Calculated properties

compound, space group, system, theory, remark, substitution energy E_sub [eV]
A15 Nb3Si, Pm-3n, "Ta substituting for Nb, 1 in 24", r2SCAN+D3(BJ), -, 0.1
orthorhombic PdSn5, Fmmm, "palladium-site zinc (ZnPd), 1 in 4", DFT-HSE06, doubtful: it includes the strain energy of another functional's geometry, 1.6
tetragonal RhTa2V, P42/mmc, "tantalum-site scandium (Sc_Ta), 1 in 16", DFT-r2SCAN, -, 0.4
AlB2-type ScB2, P6/mmm, "Se substituting for B, 1 in 16", mBEEF, doubtful: it includes the strain energy of another functional's geometry, 2.0
Ti3Zn3N, Fd-3m, "Mo substituting for Ti, 1 in 12", PET-OMat-S (machine-learned potential), -, 0.9
Tl2O2ClBr, Pmm2, "Te substituting for Br, 1 in 4", SevenNet-0 (machine-learned potential), doubtful: it includes the strain energy of another functional's geometry, 1.3
tetragonal lanthanum orthoniobate, I41/a, "niobium-site zinc (ZnNb), 1 in 10", DFT-HSE06, -, 12.2
tetragonal zinc aluminum telluride, P-42m, "aluminum-site nickel (NiAl), 1 in 8", vdW-DF-cx, doubtful: it includes the strain energy of another functional's geometry, 2.2
trigonal Ba5Co5O14, P-3m1, "oxygen-site sulfur (SO) (site 1 of 3), 1 in 14", DFT-PBEsol, -, 1.8
tetragonal Ag3AuSc2, P4mm, "silver-site indium (InAg) (next to 5 Ag and 5 Sc), 1 in 12", DFT-HSE06, -, -0.2
Zr5Ru, C2/m, "Ti substituting for Zr (13-fold site), 1 in 30", PET-MAD-S 1.6 (machine-learned potential), -, 0.2
trigonal RuTa2, P-3m1, "ruthenium-site osmium (OsRu), 1 in 12", BEEF-vdW, -, -0.1